{"compound": "amorphous indium gallium oxide with an atomic In:Ga ratio of 2:1", "system": "O atom (bonded to 2 In and 1 Ga; 3.01 Å from the defect) at interstitial H (charge -1; as H on metal; nearest metals In at 1.9 Å, In at 1.9 Å, Ga at 2.6 Å, In at 3.2 Å and Ga at 3.3 Å)", "method": "HSE06 on r2SCAN geometries", "remark": "such values missed their lab check; a learned potential made the glass; usually not the lowest form at this charge; includes a lasting rearrangement of the glass", "electric quadrupole coupling constant C_Q of the O-17 nucleus [MHz]": 5.62}
{"compound": "amorphous gallium zinc oxide with an atomic Ga:Zn ratio of 1:1", "system": "O atom (bonded to 2 Ga and 1 Zn; 3.34 Å from the defect) at interstitial H (charge -1; as a hydroxyl; nearest metals Zn at 2.2 Å, Zn at 2.5 Å, Ga at 2.7 Å, Ga at 2.8 Å and Ga at 3.0 Å)", "method": "LAK on r2SCAN geometries", "remark": "such values missed their lab check; a learned potential made the glass; metals trap two of the electrons; the sign means little, as η is near 1", "electric quadrupole coupling constant C_Q of the O-17 nucleus [MHz]": -3.70}